DFT results

## NH2N* → NHN* + H* on Cu(111)
harmonic transition-state theory on optB88-vdW//rev-vdW-DF2 results
remark: the same calculation in rev-vdW-DF2 missed its lab check on barriers
log10 of the forward rate constant in s⁻¹ (200 °C): 0.5
log10 of the forward rate constant in s⁻¹ (300 °C): 2.6
log10 of the forward rate constant in s⁻¹ (400 °C): 4.1
log10 of the backward rate constant in s⁻¹ (300 °C, per site at unit coverages): 5.5

## aqueous conversion of [Hf(C3H2O4)(H2O)6]²⁺ (square antiprismatic, singlet, ligand bound by 2 carboxyl O) to [Hf(C3H3O4)(OH)(H2O)5]²⁺ (dodecahedral, singlet, ligand bound by 2 carboxyl O, protonated at carboxyl O), balanced by liquid water; ligand, in any protonation state: malonate
ωB97M-V/SMD//B3LYP-D4 with no outer waters results
remark: not checked against measurements
standard Gibbs energy change at 25 °C: 9.5 kJ/mol

## wurtzite GaN (space group P63mc), Mo on Ga's site, in its lowest form at each charge
DFT-HSE06 results
remark: not checked against measurements
change in formation energy at a hydrostatic volume change of -1.5% (charge +2, Fermi level at the valence band top): 99 meV
change in formation energy at a hydrostatic volume change of +1.5% (charge +2, Fermi level at the valence band top): -96 meV
change in formation energy at -2% biaxial strain in the (001) plane (charge +2, Fermi level at the valence band top): 377 meV
change in formation energy at +2% biaxial strain in the (001) plane (charge +2, Fermi level at the valence band top): -101 meV
change in formation energy at -1% strain under uniaxial stress along [100] in the most favourable orientation (charge +2, Fermi level at the valence band top): 128 meV
change in formation energy at +1% strain under uniaxial stress along [100] in the most favourable orientation (charge +2, Fermi level at the valence band top): 0 meV

## out-diffusion of boron at the (111) face of platinum, from the preferred subsurface site in the top 2.15 Å to the preferred adsorption site, at 2.1 B atoms per nm²
RPBE + harmonic transition-state theory on rescaled rev-vdW-DF2 geometries and vibrations results
remark: not checked against measurements
log10 of the rate constant in s⁻¹ (200 °C): 7.1
log10 of the rate constant in s⁻¹ (300 °C): 8.2
log10 of the rate constant in s⁻¹ (400 °C): 9.0

## a free-standing (-111) film of 10 cation layers cut from monoclinic (P21/c) HfO2, bare
PBEsol on r2SCAN+rVV10 geometries results
remark: not checked against measurements
surface energy (mean of both faces): 1.2 J/m2
energy relative to the bulk monoclinic (P21/c) phase: 159.7 meV per cation
magnitude of the difference between its faces' vacuum levels: 0.00 eV

## amorphous InGaZnO4 (a-InGaZnO4), Zn atom (with a share of the trapped electrons; neighbours O at 1.97, 2.02 and 2.07 Å; nearest metal Zn at 2.38 Å; 2.65 Å from the defect) at interstitial H (charge -1; as a hydroxyl; nearest metals Zn at 2.5 Å, Ga at 2.7 Å, Zn at 2.7 Å, In at 2.8 Å and Zn at 2.8 Å)
HSE06 on r2SCAN geometries results
remark: such values missed their lab check; a learned potential made the glass; metals trap two of the electrons, and in HSE06 such forms are almost never as stable as charge +1; includes a lasting rearrangement of the glass; the sign means little, as η is near 1
quadrupole coupling C_Q of ⁶⁷Zn: 17.0 MHz
field-gradient asymmetry η: 0.99

## the gas-phase dissociative ionization e⁻ + IrH2F → IrH2 + F⁺ + 2 e⁻
PBE0-D3(BJ)//ωB97X-D3(BJ) results
remark: not checked against measurements
thermochemical threshold energy at 0 K: 21.37 eV

## non-crystalline HfO2 on top of a single WSe2 monolayer, O atom (bonded to 4 Hf at 2.09 to 2.44 Å; 3.0 Å into the amorphous HfO2 from the interface) in a stack
HSE06 ΔSCF on HSE06+D3(BJ) geometries results
remark: atoms' shifts narrowly missed their lab check; one small model of the interface
core-level O 1s binding-energy shift (relative to the mean line inside the amorphous HfO2): -0.15 eV

## bare Ru(0001), bis(ethylcyclopentadienyl)ruthenium adsorbed on a full inhibitor layer of N,N-dimethylaniline (bound by PhNMe2 → C8H10N* + ½ H2; 1.9 per nm²), less one molecule per cell,, 1.57 nm² cell, gas at 10 Pa
transition-state theory on optB88-vdW//r2SCAN+rVV10 results
remark: not checked against measurements; with estimated vibrations
log10 of the equilibrium fractional coverage by the intact molecule, ignoring reactions (250 °C): -4.4

## bare RuAl(110), S atom (bonded to C, and to Ru and Al of the surface) of intact adsorbed COS, coverage 1.00 per nm²
RPBE ΔSCF on r2SCAN+rVV10 geometries results
remark: its lab check passed, but had no case like this; at best metastable, as a reacted form is lower
core-level S 2p3/2 binding energy (from the Fermi level, calibrated to one measured line): 161.74 eV

## amorphous Ga2O3 (a-Ga2O3), Ga atom (bonded to 5 O; 3.92 Å from the defect) at an O vacancy (charge 0; the missing O was bonded to 4 Ga; nearest metals Ga at 1.5 Å, Ga at 1.8 Å, Ga at 2.3 Å, Ga at 2.3 Å and Ga at 3.4 Å)
DFT-r2SCAN results
remark: such values missed their lab check; a learned potential made the glass
quadrupole coupling C_Q of ⁷¹Ga: 17.3 MHz
field-gradient asymmetry η: 0.71

## dissociation of SbOBr2 into SbOBr and Br in the gas phase
ωB97M-V//ωB97X-D3(BJ) results
remark: not checked against measurements
bond dissociation energy at 0 K: 1.20 eV

## the aqueous cleavage of the Si-N bond of Si(NH2)3-N(SiH3)2 (a cluster model of silicon nitride) by water (helped by H2SO4), 3 further explicit waters, etchant at 1 mol/L, its parts already together, associative path
ωB97M-V/SMD//B3LYP-D4 results
remark: this method missed its lab check
Gibbs energy of the reactant complex relative to the separated reactants (25 °C): -19.9 kJ/mol
Gibbs energy of the first transition state relative to the separated reactants (Si-O forms, 25 °C): -15.5 kJ/mol
Gibbs energy of the first intermediate relative to the separated reactants (adduct, 25 °C): -37.2 kJ/mol
Gibbs energy of the second intermediate relative to the separated reactants (adduct, 25 °C): -90.4 kJ/mol
Gibbs energy of the third transition state relative to the separated reactants (H transfer, 25 °C): -40.7 kJ/mol
Gibbs energy of the third intermediate relative to the separated reactants (adduct, 25 °C): -43.3 kJ/mol

## HfSiO4 (space group I41/amd), vacancy of Hf next to interstitial H, charge -3, C1 symmetry, local vibrational mode: the only one, mainly a stretch of O-H
HSE06 at r2SCAN's lattice results
harmonic wavenumber: 3642 cm-1

## hydroxylated (0001) surface of α-Al2O3 with a bridging OH density of 15.3 nm⁻², surface O atom (bonded to H, and to Sn of the adsorbate; 3.2 Å above the adsorbate-free surface's top heavy atom) beside reacted SnF4 (split into F3HOSn (with OH from the slab, on O) and F (on Al)), θ = 0.73 nm⁻²
r2SCAN on r2SCAN+rVV10 geometries results
remark: other products may be lower; less sure, as electrons probably drifted into a level that the hole pulls down
Bader charge of O (with the core hole, counting its charge): -0.73 e

## rutile TiO2 with 1 Al for Ti and 1 P for Ti in 16 formula units, lowest arrangement found, stress-free, space group P1, the ideal rutile cell's axes a ≤ b, single domain at 0 K and fixed strain
DFT-PBEsol results
remark: the same calculation in r2SCAN+rVV10 missed its lab check; the rutile cell can't hold a distortion that may lower it; the cell is polar, so this may be a frozen ferroelectric's response; undoped rutile TiO2 comes out much too soft
mean static permittivity: 156
static permittivity along a: 121
static permittivity along b: 124
static permittivity along c: 221

## 4-layer stack of H-MoTe2 in AbA BaB AbA BaB stacking, bottom-up stacking notation, uppercase anions
r2SCAN+rVV10 results
remark: not checked against measurements
valence band maximum relative to the vacuum above (at Γ): -4.985 eV
share of the valence band maximum on layer 1 from the bottom: 10 %
share of the valence band maximum on layer 2 from the bottom: 40 %
share of the valence band maximum on layer 3 from the bottom: 40 %
share of the valence band maximum on layer 4 from the bottom: 10 %
conduction band minimum relative to the vacuum above (at 0.60 of the way from Γ to K): -4.004 eV

## Si(111), with one H on each top Si atom, etch step (*Si)SiBr3 + Br2(g) → *SiBr + SiBr4(g) (Br2 breaking the last Si-Si back bond), 1.15 nm² cell
rev-vdW-DF2//r2SCAN+rVV10 results
remark: not checked against measurements
adsorption energy before reaction (negative if bound): -0.35 eV
reaction energy (from the separated reactants to the separated products): -2.15 eV
reaction energy (from the separated reactants to the adsorbed products, before desorption): -2.44 eV
desorption energy of the gaseous product: 0.29 eV

## Zr5Sb3S (space group P6_3/mcm, hexagonal), structure optimized with r2SCAN
HSE06 + Boltzmann transport with a constant relaxation time results
remark: the same calculation in r2SCAN missed its lab check on Hall coefficients for a constant mean free path; a component's sign depends on the scattering that is assumed; so anisotropic that a polycrystal's value can lie far from the mean
ordinary weak-field Hall coefficient at 295 K (negative if electron-like) (field along a): -1.39 ×10⁻¹⁰ m³/C
ordinary weak-field Hall coefficient at 295 K (negative if electron-like) (field along c): 9.04 ×10⁻¹⁰ m³/C
ordinary weak-field Hall coefficient at 295 K (negative if electron-like) (averaged over directions): 2.09 ×10⁻¹⁰ m³/C

## F/diamond(100), coverage 23.7 F nm⁻², adsorbed on the clean 2×1 reconstruction with symmetric dimers, reaction HF(g) → F(surface) + 1/2 H2(g), 1.01 nm² surface cell
HSE06//r2SCAN+rVV10 results
remark: r2SCAN+rVV10 missed its lab check on metals; a rebuilt layer, which a real surface needn't reach; r2SCAN+rVV10's magnetism here may be an artefact
mean reaction energy (from zero up to this coverage): -0.12 eV

## amorphous In-Ga-Zn-O (In:Ga:Zn = 2:1:3), In atom (neighbours O at 2.07, 2.09, 2.16 and 2.51 Å; nearest metal Ga at 2.96 Å; 2.2 Å from the defect) at an O vacancy holding one H (charge 0; as H on metal; the missing O was bonded to 2 In, 1 Ga and 1 Zn; nearest metals Zn at 2.1 Å, In at 2.2 Å, In at 2.2 Å, Ga at 2.2 Å and Zn at 3.4 Å)
DFT-r2SCAN results
remark: a learned potential made the glass; this form is never the stable one in HSE06
net s spin on the atom (in its PAW sphere): 0.045 electrons
net p spin on the atom (in its PAW sphere): 0.063 electrons
net d spin on the atom (in its PAW sphere): 0.011 electrons

## (0001) surface of β-Si3N4 bearing 6.0 NH2 and 6.0 NH per square nanometer, band of the symmetric N-H stretch of weakly hydrogen-bonded NH2 bonded to Si (7 modes per cell) at the reacting site before the step N-H* + MoCl5 → N-MoCl4* + HCl, cell area 1.5 nm²
r2SCAN+rVV10 results
mean length of the stretching bonds: 1.011 Å
Cartesian force constant between the bond's two atoms (along the bond): 41.8 eV/Å²
hydrogen-bond length from H to N: 2.24 Å

## CF3⁺ + PH2 + 2e⁻ fragmentation channel of gas-phase PH2(CF3) under electron impact
CCSD(T)//ωB97X-D3(BJ) results
remark: not checked against measurements
thermochemical threshold energy at 0 K: 12.11 eV

## the gas-phase dissociative electron attachment e⁻ + SiMe3(CF3) → SiMe3⁻ + CF3
ωB97M-V//ωB97X-D3(BJ) results
remark: not checked against measurements
thermochemical threshold energy at 0 K: 3.23 eV